Calculated properties

ScTa2Sn4 (I4/mmm); DFT-r2SCAN; mass per unit volume 9.630 g/cm³; mean nearest-neighbour (NN) spacing 2.957 Å; unit-cell edge length a 7.228 Å; lattice parameter c 5.821 Å; average of the 9 shortest interatomic distances from the Sn site 2.995 Å
ErSH (No. 187); DFT-PBEsol; mass per unit volume 7.844 g/cm³; mean nearest-neighbour (NN) spacing 2.342 Å; unit-cell edge length a 3.668 Å; lattice parameter c 3.641 Å; average of the 3 shortest interatomic distances from the Er site 2.117 Å
CuHgGe2P3As (P1); DFT-r2SCAN; mass per unit volume 5.690 g/cm³; mean nearest-neighbour (NN) spacing 2.331 Å; unit-cell edge length a 5.545 Å; b 5.581 Å; lattice parameter c 6.686 Å; average of the 4 shortest interatomic distances from the Cu site 2.296 Å
BaMgSbH (No. 129); DFT-HSE06; mass per unit volume 4.605 g/cm³; mean nearest-neighbour (NN) spacing 2.782 Å; unit-cell edge length a 4.645 Å; lattice parameter c 9.506 Å; average of the 4 shortest interatomic distances from the Sb site 2.889 Å
CaCoCu4O6 (Pmm2); DFT-PBEsol; mass per unit volume 5.785 g/cm³; mean nearest-neighbour (NN) spacing 1.951 Å; unit-cell edge length a 3.896 Å; b 10.28 Å; lattice parameter c 3.220 Å; average of the 6 shortest interatomic distances from the Co site 2.093 Å
Tl2Pd3Se4 (Fmmm); DFT-PBEsol; mass per unit volume 8.371 g/cm³; mean nearest-neighbour (NN) spacing 2.629 Å; unit-cell edge length a 6.126 Å; b 11.29 Å; average of the 4 shortest interatomic distances from the Pd site 2.461 Å
LaZrCo2Ge2 (No. 164); DFT-r2SCAN; mass per unit volume 7.430 g/cm³; mean nearest-neighbour (NN) spacing 2.592 Å; unit-cell edge length a 4.213 Å; lattice parameter c 7.173 Å; average of the 7 shortest interatomic distances from the Co site 2.546 Å
Ti3Re4Si (No. 47); DFT-r2SCAN; mass per unit volume 13.09 g/cm³; mean nearest-neighbour (NN) spacing 2.621 Å; unit-cell edge length a 3.127 Å; b 4.302 Å; lattice parameter c 8.643 Å; average of the 8 shortest interatomic distances from the Ti site 2.676 Å
ScSb3Se6 (R-3m), R3m order with 0% unlike pairs; r2SCAN+rVV10; mass per unit volume 5.534 g/cm³; mean nearest-neighbour (NN) spacing 2.787 Å; unit-cell edge length a 3.983 Å; lattice parameter c 115.9 Å
CsCl-type CaHg (No. 221); DFT-r2SCAN; mass per unit volume 7.552 g/cm³; mean nearest-neighbour (NN) spacing 3.251 Å; unit-cell edge length a 3.754 Å; average of the 8 shortest interatomic distances from the Hg site 3.251 Å [experiment: a = 3.75 Å (cubic)]
NbSn2S6 (No. 148); r2SCAN+D3(BJ); mass per unit volume 4.284 g/cm³; mean nearest-neighbour (NN) spacing 2.506 Å; unit-cell edge length a 6.341 Å; lattice parameter c 17.45 Å; average of the 6 shortest interatomic distances from the Nb site 2.483 Å
ordered Si0.5Sn0.5 (No. 186); DFT-HSE06; mass per unit volume 4.512 g/cm³; mean nearest-neighbour (NN) spacing 2.596 Å; unit-cell edge length a 4.238 Å; lattice parameter c 13.89 Å; average of the 4 shortest interatomic distances from the Sn site 2.598 Å
Pt3Ni2 (No. 2), AFM, alternating (100) planes; DFT-r2SCAN; mass per unit volume 17.05 g/cm³; mean nearest-neighbour (NN) spacing 2.577 Å
Nb8Ga (No. 139); DFT-r2SCAN; mass per unit volume 8.473 g/cm³; mean nearest-neighbour (NN) spacing 2.818 Å; unit-cell edge length a 9.712 Å; lattice parameter c 3.378 Å; average of the 8 shortest interatomic distances from the Ga site 2.813 Å
WSnS4 (P-6m2); r2SCAN+D3(BJ); mass per unit volume 5.942 g/cm³; mean nearest-neighbour (NN) spacing 2.495 Å; unit-cell edge length a 3.367 Å; lattice parameter c 12.26 Å; average of the 6 shortest interatomic distances from the Sn site 2.535 Å
BiAsTe3 (C2/m); r2SCAN+D3(BJ); mass per unit volume 6.917 g/cm³; mean nearest-neighbour (NN) spacing 2.906 Å; unit-cell edge length a 20.65 Å; b 4.219 Å; lattice parameter c 7.394 Å; angle β between the conventional lattice vectors a and c 96.47 °